Calculated properties

Formula; Case; Functional; Remark; +2/0 CTL referenced to the 4H-SiC VBM [eV]
Si dangling bond (backed by three C) with added NH2 near the interface of nitrided SiO2 on the polar faces of 4H-SiC; 0.7 Å into 4H-SiC from interface 1, Si face (0001) of 4H-SiC against nitrided SiO₂; r²SCAN; "one site in one model; one charge is only metastable; a lower structure may be missing; the passivant also bonds to other atoms; its rebonding leaves an atom further out short of a bond; its depth differs with its charge; the same calculation in HSE06 missed its lab check"; -0.90